First-principles data

[HSE06] hexagonal gallium(III) nitride, nearest-neighbor Ca_Ga–Mg_Ga pair, charge -1, spin 1/2, about Cs symmetry, nucleus: Ga with 4 N at 1.93 to 1.94 Å, 1.93 Å from the atom with the most spin, mean of 2 alike: e²qQ/h for ⁶⁹Ga = 12.2 MHz, quadrupolar asymmetry parameter ηQ = 0.71, atomic spin population (Voronoi partitioning) = -0.007 electrons, s-orbital spin population in the atom's PAW sphere = -0.006 electrons, p-projected spin magnetization within the atom's PAW sphere = -0.013 electrons, d contribution to the site's PAW-sphere spin magnetisation = 0.009 electrons